DFT results

DFT-r2SCAN predicts that Mg14AlSb in P-6m2 has an absorptive part of the interband relative permittivity at 3 eV of 4.9 and an absorptive part of the interband relative permittivity at 5 eV of 0.98. DFT-r2SCAN gives Ir3InAl2 in P4/mmm an absorptive part of the interband relative permittivity at 3 eV of 12 and an absorptive part of the interband relative permittivity at 5 eV of 8.1. r²SCAN+rVV10 gives NpTe in Fm-3m an absorptive part of the interband relative permittivity at 0.5 eV of 21, an absorptive part of the interband relative permittivity at 0.75 eV of 16, an absorptive part of the interband relative permittivity at 1 eV of 26, an absorptive part of the interband relative permittivity at 1.25 eV of 23, an absorptive part of the interband relative permittivity at 1.5 eV of 16 and an absorptive part of the interband relative permittivity at 2 eV of 8.0. DFT-r2SCAN predicts that Ba6Ag5Bi in Immm has an absorptive part of the interband relative permittivity at 0.5 eV of 36, an absorptive part of the interband relative permittivity at 0.75 eV of 20, an absorptive part of the interband relative permittivity at 1 eV of 13, an absorptive part of the interband relative permittivity at 1.25 eV of 15, an absorptive part of the interband relative permittivity at 1.5 eV of 13 and an absorptive part of the interband relative permittivity at 2 eV of 9.6. DFT-r2SCAN gives MgNiBN in P4/nmm an absorptive part of the interband relative permittivity at 0.5 eV of 50, an absorptive part of the interband relative permittivity at 0.75 eV of 18, an absorptive part of the interband relative permittivity at 1 eV of 6.7, an absorptive part of the interband relative permittivity at 1.25 eV of 5.3, an absorptive part of the interband relative permittivity at 1.5 eV of 4.5 and an absorptive part of the interband relative permittivity at 2 eV of 10. DFT-r2SCAN gives MgGa12Al7 in R-3 an absorptive part of the interband relative permittivity at 0.5 eV of 298, an absorptive part of the interband relative permittivity at 0.75 eV of 197, an absorptive part of the interband relative permittivity at 1 eV of 126, an absorptive part of the interband relative permittivity at 1.25 eV of 80, an absorptive part of the interband relative permittivity at 1.5 eV of 52 and an absorptive part of the interband relative permittivity at 2 eV of 25. DFT-r2SCAN predicts that LaAu5In in I-4m2 has an absorptive part of the interband relative permittivity at 0.5 eV of 77, an absorptive part of the interband relative permittivity at 0.75 eV of 46, an absorptive part of the interband relative permittivity at 1 eV of 36, an absorptive part of the interband relative permittivity at 1.25 eV of 29, an absorptive part of the interband relative permittivity at 1.5 eV of 21 and an absorptive part of the interband relative permittivity at 2 eV of 24. DFT-r2SCAN predicts that Ba3Ag2In4 in C2/m has an absorptive part of the interband relative permittivity at 3 eV of 11 and an absorptive part of the interband relative permittivity at 5 eV of 3.7. DFT-r2SCAN gives CaNiIn in Pnma an absorptive part of the interband relative permittivity at 0.5 eV of 54, an absorptive part of the interband relative permittivity at 0.75 eV of 46, an absorptive part of the interband relative permittivity at 1 eV of 36, an absorptive part of the interband relative permittivity at 1.25 eV of 30, an absorptive part of the interband relative permittivity at 1.5 eV of 20 and an absorptive part of the interband relative permittivity at 2 eV of 14. DFT-r2SCAN predicts that Ag2Zn2Ga in C2/c has an absorptive part of the interband relative permittivity at 0.5 eV of 45, an absorptive part of the interband relative permittivity at 0.75 eV of 29, an absorptive part of the interband relative permittivity at 1 eV of 25, an absorptive part of the interband relative permittivity at 1.25 eV of 30, an absorptive part of the interband relative permittivity at 1.5 eV of 29 and an absorptive part of the interband relative permittivity at 2 eV of 26. DFT-r2SCAN predicts that NiAlSi in R-3m has an absorptive part of the interband relative permittivity at 0.5 eV of 29, an absorptive part of the interband relative permittivity at 0.75 eV of 37, an absorptive part of the interband relative permittivity at 1 eV of 25, an absorptive part of the interband relative permittivity at 1.25 eV of 12, an absorptive part of the interband relative permittivity at 1.5 eV of 7.5 and an absorptive part of the interband relative permittivity at 2 eV of 7.1. DFT-r2SCAN gives LaNiCuIn2 in P4/nmm an absorptive part of the interband relative permittivity at 3 eV of 7.3 and an absorptive part of the interband relative permittivity at 5 eV of 6.9. r²SCAN+U predicts that Sr3NiFe2O9 in P-3m1 has an absorptive part of the interband relative permittivity at 3 eV of 9.1 and an absorptive part of the interband relative permittivity at 5 eV of 0.93. DFT-r2SCAN gives Ca2IrAl3 in P63/mmc an absorptive part of the interband relative permittivity at 0.5 eV of 46, an absorptive part of the interband relative permittivity at 0.75 eV of 24, an absorptive part of the interband relative permittivity at 1 eV of 20, an absorptive part of the interband relative permittivity at 1.25 eV of 21, an absorptive part of the interband relative permittivity at 1.5 eV of 20 and an absorptive part of the interband relative permittivity at 2 eV of 21. DFT-r2SCAN predicts that SrNiBN in P4/nmm has an absorptive part of the interband relative permittivity at 0.5 eV of 26, an absorptive part of the interband relative permittivity at 0.75 eV of 12, an absorptive part of the interband relative permittivity at 1 eV of 9.1, an absorptive part of the interband relative permittivity at 1.25 eV of 9.8, an absorptive part of the interband relative permittivity at 1.5 eV of 9.9 and an absorptive part of the interband relative permittivity at 2 eV of 11. DFT-r2SCAN predicts that Ca3Ag8 in Im-3m has an absorptive part of the interband relative permittivity at 0.5 eV of 154, an absorptive part of the interband relative permittivity at 0.75 eV of 71, an absorptive part of the interband relative permittivity at 1 eV of 34, an absorptive part of the interband relative permittivity at 1.25 eV of 16, an absorptive part of the interband relative permittivity at 1.5 eV of 13 and an absorptive part of the interband relative permittivity at 2 eV of 7.1. DFT-r2SCAN predicts that CoAsTe in P21/c has an absorptive part of the interband relative permittivity at 0.5 eV of 3.4, an absorptive part of the interband relative permittivity at 0.75 eV of 5.2, an absorptive part of the interband relative permittivity at 1 eV of 5.5, an absorptive part of the interband relative permittivity at 1.25 eV of 14, an absorptive part of the interband relative permittivity at 1.5 eV of 18 and an absorptive part of the interband relative permittivity at 2 eV of 23. DFT-r2SCAN predicts that La6Au5Ge in Immm has an absorptive part of the interband relative permittivity at 3 eV of 6.8 and an absorptive part of the interband relative permittivity at 5 eV of 8.4. DFT-r2SCAN gives Ca4Pd2AgAu in R-3m an absorptive part of the interband relative permittivity at 0.5 eV of 13, an absorptive part of the interband relative permittivity at 0.75 eV of 13, an absorptive part of the interband relative permittivity at 1 eV of 18, an absorptive part of the interband relative permittivity at 1.25 eV of 22, an absorptive part of the interband relative permittivity at 1.5 eV of 25 and an absorptive part of the interband relative permittivity at 2 eV of 7.9. r²SCAN+rVV10 predicts that Nb2IrSe6 in C2/m has an absorptive part of the interband relative permittivity at 0.5 eV of 7.2, an absorptive part of the interband relative permittivity at 0.75 eV of 2.6, an absorptive part of the interband relative permittivity at 1 eV of 4.2, an absorptive part of the interband relative permittivity at 1.25 eV of 5.6, an absorptive part of the interband relative permittivity at 1.5 eV of 5.9 and an absorptive part of the interband relative permittivity at 2 eV of 6.4. DFT-r2SCAN gives Y3RuB7 in Cmcm an absorptive part of the interband relative permittivity at 3 eV of 13 and an absorptive part of the interband relative permittivity at 5 eV of 8.8. DFT-r2SCAN gives Ta2ReBe2 in P4/mbm an absorptive part of the interband relative permittivity at 0.5 eV of 35, an absorptive part of the interband relative permittivity at 0.75 eV of 33, an absorptive part of the interband relative permittivity at 1 eV of 25, an absorptive part of the interband relative permittivity at 1.25 eV of 25, an absorptive part of the interband relative permittivity at 1.5 eV of 28 and an absorptive part of the interband relative permittivity at 2 eV of 25. DFT-r2SCAN gives Sr2Au8Bi in C2/m an absorptive part of the interband relative permittivity at 0.5 eV of 80, an absorptive part of the interband relative permittivity at 0.75 eV of 62, an absorptive part of the interband relative permittivity at 1 eV of 40, an absorptive part of the interband relative permittivity at 1.25 eV of 30, an absorptive part of the interband relative permittivity at 1.5 eV of 23 and an absorptive part of the interband relative permittivity at 2 eV of 16. DFT-r2SCAN predicts that PdCu4 in P42/m has an absorptive part of the interband relative permittivity at 3 eV of 8.8 and an absorptive part of the interband relative permittivity at 5 eV of 5.4. DFT-r2SCAN gives HfZr3Mo8 in R3m an absorptive part of the interband relative permittivity at 0.5 eV of 30, an absorptive part of the interband relative permittivity at 0.75 eV of 25, an absorptive part of the interband relative permittivity at 1 eV of 42, an absorptive part of the interband relative permittivity at 1.25 eV of 44, an absorptive part of the interband relative permittivity at 1.5 eV of 50 and an absorptive part of the interband relative permittivity at 2 eV of 40. DFT-r2SCAN predicts that CsCl-type HfOs has an absorptive part of the interband relative permittivity at 0.5 eV of 1.4, an absorptive part of the interband relative permittivity at 0.75 eV of 2.1, an absorptive part of the interband relative permittivity at 1 eV of 13, an absorptive part of the interband relative permittivity at 1.25 eV of 16, an absorptive part of the interband relative permittivity at 1.5 eV of 15 and an absorptive part of the interband relative permittivity at 2 eV of 17. DFT-r2SCAN gives CaLaCuAl7 in P4mm an absorptive part of the interband relative permittivity at 0.5 eV of 74, an absorptive part of the interband relative permittivity at 0.75 eV of 53, an absorptive part of the interband relative permittivity at 1 eV of 47, an absorptive part of the interband relative permittivity at 1.25 eV of 38, an absorptive part of the interband relative permittivity at 1.5 eV of 30 and an absorptive part of the interband relative permittivity at 2 eV of 33. DFT-r2SCAN gives LaMg4Zn8 in I4/mmm an absorptive part of the interband relative permittivity at 0.5 eV of 59, an absorptive part of the interband relative permittivity at 0.75 eV of 68, an absorptive part of the interband relative permittivity at 1 eV of 65, an absorptive part of the interband relative permittivity at 1.25 eV of 56, an absorptive part of the interband relative permittivity at 1.5 eV of 59 and an absorptive part of the interband relative permittivity at 2 eV of 32. DFT-r2SCAN predicts that SrNiAl4 in Cmcm has an absorptive part of the interband relative permittivity at 3 eV of 14 and an absorptive part of the interband relative permittivity at 5 eV of 5.4. DFT-r2SCAN gives Sr6Pd2Au in P-31m an absorptive part of the interband relative permittivity at 3 eV of 3.2 and an absorptive part of the interband relative permittivity at 5 eV of 2.0. DFT-r2SCAN gives Cu6ZnO8 in Fm-3m an absorptive part of the interband relative permittivity at 3 eV of 6.0 and an absorptive part of the interband relative permittivity at 5 eV of 2.8. DFT-r2SCAN gives Sr4PtAu3 in Pmm2 an absorptive part of the interband relative permittivity at 0.5 eV of 21, an absorptive part of the interband relative permittivity at 0.75 eV of 14, an absorptive part of the interband relative permittivity at 1 eV of 18, an absorptive part of the interband relative permittivity at 1.25 eV of 14, an absorptive part of the interband relative permittivity at 1.5 eV of 11 and an absorptive part of the interband relative permittivity at 2 eV of 8.8.